DFT results

## GeSi3C3Sn (space group No. 156)
PET-OMat-S (machine-learned potential) results
C44: 75.78 GPa

## Cu3Ni4Co3 (space group No. 156)
EAM (force field) results
C44: 51.14 GPa
Poisson's ratio (Hill): 0.308

## ZrMoN2 (space group P-6m2)
MACE-MPA-0 (machine-learned potential) results
remark: doubtful: it relaxed to a cell whose proportions differ from the given one's by over 8%
C44: 116.2 GPa

## Sn3S2Se4 (space group No. 156)
SevenNet-l3i5+D3(BJ) (machine-learned potential) results
C44: 8.91 GPa

## NbHfN2 (space group No. 187)
PET-MAD-S 1.6 (machine-learned potential) results
C44: 166.7 GPa
Poisson's ratio (Hill): 0.196

## InCuSe2 (space group No. 160)
PET-MAD-S 1.6 (machine-learned potential) results
C44: 13.22 GPa

## GaAlNP (space group R3m)
DFT-LDA results
C44: 55.50 GPa
Poisson's ratio (Hill): 0.292
theoretical Vickers hardness (H_v, empirical model): 8.326 GPa
speed of sound (longitudinal, polycrystalline): 6.945 km s⁻¹
transverse sound velocity v_t of the polycrystalline aggregate: 3.761 km s⁻¹
elastic Debye temperature θ_D: 505.7 K

## Ni5Cu3 (space group No. 139)
GGA-PBE results
C44: 104.5 GPa
largest on-site spin moment: 0.430 Bohr magnetons
Poisson's ratio (Hill): 0.325

## SnZn2Cd2Ge3O12 (space group No. 146)
MACE-MPA-0 (machine-learned potential) results
C44: 11.02 GPa
maximum zone-centre phonon frequency ω_max of the modelled cell: 633.4 cm⁻¹
E_mix (ref. CdZnSn2O6 and CdZnGe2O6, both R3): 14.73 meV/atom
Poisson's ratio (Hill): 0.332

## Sn2ZnMgO6 (space group No. 146)
rigid-ion Morse (force field) results
C44: 47.21 GPa
Poisson's ratio (Hill): 0.312
speed of sound (longitudinal, polycrystalline): 6.159 km s⁻¹
transverse sound velocity v_t of the polycrystalline aggregate: 3.222 km s⁻¹
elastic Debye temperature θ_D: 477.7 K

## GaTlTe2 (space group No. 140)
GGA-PBEsol results
C44: 18.60 GPa
Poisson's ratio (Hill): 0.261
speed of sound (longitudinal, polycrystalline): 2.618 km s⁻¹
transverse sound velocity v_t of the polycrystalline aggregate: 1.490 km s⁻¹
elastic Debye temperature θ_D: 159.6 K
measured: Debye temperature 155 K (TlSe type)

## MnTiCa2O6 (space group No. 123)
SevenNet-l3i5+D3(BJ) (machine-learned potential) results
C44: 89.43 GPa
maximum zone-centre phonon frequency ω_max of the modelled cell: 820.8 cm⁻¹

## ZrVS8 (space group P422)
SevenNet-l3i5 (machine-learned potential) results
C44: 25.39 GPa
maximum zone-centre phonon frequency ω_max of the modelled cell: 312.3 cm⁻¹

## Nb2BiTaLi4O12 (space group No. 146)
SevenNet-0 (machine-learned potential) results
C44: 58.38 GPa
maximum zone-centre phonon frequency ω_max of the modelled cell: 835.5 cm⁻¹
Poisson's ratio (Hill): 0.252
speed of sound (longitudinal, polycrystalline): 5.391 km s⁻¹
transverse sound velocity v_t of the polycrystalline aggregate: 3.104 km s⁻¹
elastic Debye temperature θ_D: 457.7 K

## PdBaLiH3 (space group No. 194)
MACE-MPA-0 (machine-learned potential) results
C44: 6.96 GPa
maximum zone-centre phonon frequency ω_max of the modelled cell: 1438 cm⁻¹
Poisson's ratio (Hill): 0.343
speed of sound (longitudinal, polycrystalline): 3.699 km s⁻¹
transverse sound velocity v_t of the polycrystalline aggregate: 1.809 km s⁻¹
elastic Debye temperature θ_D: 246.6 K

## Sn4PbSe5 (space group No. 139)
DFT-LDA results
C44: 20.17 GPa
Poisson's ratio (Hill): 0.257
speed of sound (longitudinal, polycrystalline): 3.920 km s⁻¹
transverse sound velocity v_t of the polycrystalline aggregate: 2.242 km s⁻¹
elastic Debye temperature θ_D: 250.7 K

## In3NiPd (space group No. 156)
PET-OMat-S (machine-learned potential) results
C44: 41.94 GPa
Poisson's ratio (Hill): 0.311
speed of sound (longitudinal, polycrystalline): 4.014 km s⁻¹
transverse sound velocity v_t of the polycrystalline aggregate: 2.102 km s⁻¹
elastic Debye temperature θ_D: 260.1 K

## CuNiCo (space group No. 156)
PET-OMat-S (machine-learned potential) results
C44: 62.96 GPa

## MgZnO2 (space group P3m1)
MACE-MPA-0 (machine-learned potential) results
C44: 40.90 GPa
Poisson's ratio (Hill): 0.346
speed of sound (longitudinal, polycrystalline): 6.678 km s⁻¹
transverse sound velocity v_t of the polycrystalline aggregate: 3.244 km s⁻¹
elastic Debye temperature θ_D: 470.6 K

## ordered AlAs0.5Sb0.5 (space group No. 156)
GGA-PBEsol results
C44: 25.73 GPa

## ZrHf2CN (space group No. 160)
SevenNet-0 (machine-learned potential) results
C44: 35.89 GPa
Poisson's ratio (Hill): 0.359
speed of sound (longitudinal, polycrystalline): 4.906 km s⁻¹
transverse sound velocity v_t of the polycrystalline aggregate: 2.299 km s⁻¹
elastic Debye temperature θ_D: 312.6 K

## AuCuSnBi (space group P3m1)
PET-MAD-S 1.6 (machine-learned potential) results
C44: 25.84 GPa

## InCdScO4 (space group No. 160)
SevenNet-l3i5+D3(BJ) (machine-learned potential) results
C44: 26.18 GPa

## Hf2TiS3Se3 (space group P3m1)
MACE-MPA-0+D3(BJ) (machine-learned potential) results
C44: 10.70 GPa
Poisson's ratio (Hill): 0.213